DFT results

When an extra Mg atom in amorphous HfO2 (charge +2, mean over cells' lowest sites) is calculated with r2SCAN meta-GGA (remark: this method missed its lab check; a learned potential made the glass), the first-neighbour distance of the Mg atom is 1.95 Å.
We ran r2SCAN meta-GGA on an extra Mg atom in borophosphosilicate glass with 3 B and 2 P per 14 Si (q = 0, ensemble mean over amorphous models, lowest-energy site in each) (remark: this method missed its lab check; the glass is a bond-switching model) and found that its first-neighbour distance of the Mg atom is 1.89 Å.